With r²SCAN, we obtain for BeGeP2 (I-42d) a net magnetization of 0.00 Bohr magnetons per atom.
With r²SCAN+rVV10, we obtain for I2Sb2V (P-3m1) a net magnetization of 0.00 Bohr magnetons per atom.
Calculations on CuN2O6 (Fdd2) with r²SCAN+U+rVV10 (remark: the magnetic order is undecided) yield a net magnetization of 0.00 Bohr magnetons per atom.
Calculations on the lithium yttrium silver selenide Li3Y4AgSe8 (R-3m) with r²SCAN yield a net magnetization of 0.00 Bohr magnetons per atom.
Calculations on ScZrCoNi2ZnSb3 (P3m1) with r²SCAN+rVV10 yield a net magnetization of 0.00 Bohr magnetons per atom.
Calculations on the strontium ytterbium oxide Sr3YbO4 (Pm-3m) with r²SCAN yield a net magnetization of 0.00 Bohr magnetons per atom.
With r²SCAN, we obtain for the La-Pt-Hg compound LaPt4Hg (F-43m) a net magnetization of 0.00 Bohr magnetons per atom.
Calculations on Ge3Mg2O8 (P4_332) with HSE yield a net magnetization of 0.00 Bohr magnetons per atom.